Simulation summary

## zeta′-Au$_5$Sn
r²SCAN results
density of states at the Fermi energy including spin-orbit interaction: 0.28 per eV per atom

## LaIrPtAl5 in Imm2
r²SCAN results
density of states at the Fermi energy including spin-orbit interaction: 0.32 per eV per atom
spin-orbit-corrected cohesive energy E$_{coh}$: 5.08 eV per atom

## Sr$_3$Al$_2$Sb$_4$ in C2/m, no. 12
r2SCAN+rVV10 results
density of states at the Fermi energy including spin-orbit interaction: 0.04 per eV per atom

## Y6GeAs2Te3 in C2/m
r2SCAN+rVV10 results
density of states at the Fermi energy including spin-orbit interaction: 0.32 per eV per atom

## La2Au3Ga4Sn in P-4m2
r²SCAN results
density of states at the Fermi energy including spin-orbit interaction: 0.34 per eV per atom

## ordered W$_{0.125}$Mo$_{0.875}$ in R-3m, no. 166
r²SCAN results
density of states at the Fermi energy including spin-orbit interaction: 0.50 per eV per atom

## Ta4AlC2 in Cmcm
r²SCAN results
density of states at the Fermi energy including spin-orbit interaction: 0.34 per eV per atom
spin-orbit-corrected cohesive energy E$_{coh}$: 7.52 eV per atom

## CaLa$_3$Ir$_2$ in Ibam, no. 72
r²SCAN results
density of states at the Fermi energy including spin-orbit interaction: 0.65 per eV per atom
spin-orbit-corrected cohesive energy E$_{coh}$: 5.01 eV per atom

## Sr$_2$Au$_2$Zn$_3$ in C2/m, no. 12
r²SCAN results
density of states at the Fermi energy including spin-orbit interaction: 0.51 per eV per atom

## PdCu$_2$AgAu in C2/m, no. 12
r²SCAN results
density of states at the Fermi energy including spin-orbit interaction: 0.29 per eV per atom

## Mg$_4$IrPd$_3$ in P4/mmm, no. 123
r²SCAN results
density of states at the Fermi energy including spin-orbit interaction: 0.24 per eV per atom

## ordered Ba$_2$Sb$_{0.5}$P$_{0.5}$ in P4/mmm, no. 123
r2SCAN+rVV10 results
density of states at the Fermi energy including spin-orbit interaction: 0.49 per eV per atom

## Mg$_5$Au$_4$Ge in P4/mmm, no. 123
r²SCAN results
density of states at the Fermi energy including spin-orbit interaction: 0.26 per eV per atom

## K$_3$PaPu$_2$S$_6$ in C2/m, no. 12
r2SCAN+rVV10 results
density of states at the Fermi energy including spin-orbit interaction: 0.62 per eV per atom

## Ag$_4$Au$_5$ in I4/mmm, no. 139
r²SCAN results
density of states at the Fermi energy including spin-orbit interaction: 0.30 per eV per atom

## BaMg$_{10}$Au$_2$ in Fmmm, no. 69
r²SCAN results
density of states at the Fermi energy including spin-orbit interaction: 0.52 per eV per atom